| formula | space group | system | theory | remark | surface energy [J/m²] |
|---|---|---|---|---|---|
| rhombohedral Sc4Ti3O12 | R3m, #160 | (10-17) surface plane | DFT-r2SCAN | may be polar | 1.2 |